Computed values

At the B3LYP-D4/C-PCM with no outer waters level, aqueous [Mn(C10H12N2O8)(H2O)]²⁻ (pentagonal bipyramidal, sextet, ligand bound by 2 amine N and 4 carboxyl O; ligand, in any protonation state: ethylenediaminetetraacetate) shows a shortest Mn–O(carboxyl) bond length of 2.157 Å, a d_max(Mn–O_carboxyl) of 2.291 Å, a minimum bond length between Mn and the ligand's amino N of 2.420 Å, a longest Mn–N_am bond length of 2.428 Å and a Mn–O(water) bond distance of 2.361 Å.